Computed values

| formula | system | theory | remark | net s spin on the atom (in its PAW sphere) [electrons] | net p spin on the atom (in its PAW sphere) [electrons] | net d spin on the atom (in its PAW sphere) [electrons] |
|---|---|---|---|---|---|---|
| amorphous InGaZnO4 (cooled at 3 K/ps) | In atom (neighbours O at 2.09, 2.19, 2.20 and 2.34 Å; H at 2.02 Å; nearest metal Ga at 3.07 Å; 2.02 Å from the defect) with the most spin in its sphere at an O vacancy with one H 4.1 Å away (charge 0; as H on metal; the missing O was bonded to 1 In, 1 Ga and 1 Zn; the metals nearest to the vacant site are In at 2.2 Å, Zn at 2.3 Å, In at 2.5 Å, Zn at 2.5 Å and Zn at 3.2 Å) | r²SCAN | a learned potential made the glass; the structure isn't a minimum in HSE06; it may ionize in a larger cell; this form is never the stable one in HSE06 | 0.072 | 0.048 | 0.005 |